Computed values

formula  space group  system  method  density of states within about 0.2 eV of the Fermi energy [states/eV per atom]
(110)-oriented Ag1 Au1 Pt1 Zn1 surface  P4mm, No. 99  6.1 Å thick  DFT-r2SCAN  0.399
C1 Hf2 Se1  R3m, No. 160  -  HSE03  0.111